Calculated properties

When Pb2ZrTiO6 (Pmm2) (-1.5% biaxial strain in the (100) plane) is calculated with DFT-LDA (remark: doubtful), the reciprocal of the direction-averaged inverse hole effective mass is 0.703 m0. We ran GGA-PBEsol on Ba2ZrTiO6 (Fm-3m, no. 225) (remark: doubtful) and found that its reciprocal of the direction-averaged inverse hole effective mass is 1.190 m0. We ran r2SCAN+rVV10 on Mg3H4O5 (P-3m1, no. 164) (uniaxial strain ε = +2% along [1-100]) and found that its reciprocal of the direction-averaged inverse hole effective mass is 1.323 m0. When Zn6S2Se3Te (P3m1, no. 156) is calculated with PBE+D3(BJ)+U, the reciprocal of the direction-averaged inverse hole effective mass is 0.319 m0. We ran GGA-PBEsol on Cs2AgBiF6 (Fm-3m, no. 225) and found that its reciprocal of the direction-averaged inverse hole effective mass is 0.805 m0. When ordered Sn0.0625Ge0.0625Si0.875 (P-4m2, no. 115) is calculated with rSCAN, the reciprocal of the direction-averaged inverse hole effective mass is 0.211 m0. We ran GGA-PBE on AlInO3 (R3c, no. 161) and found that its reciprocal of the direction-averaged inverse hole effective mass is 2.692 m0. When W2Mo2S3Te5 (Pm, no. 6) is calculated with r2SCAN+D3(BJ), the reciprocal of the direction-averaged inverse hole effective mass is 1.806 m0.